{"compound": "L10 PdFe", "space_group": "P4/mmm", "system": "no spin", "method": "revPBE", "remark": "doubtful: it includes the strain energy of another functional's geometry", "energy relative to the ferromagnetic start [meV per Fe atom]": 1119}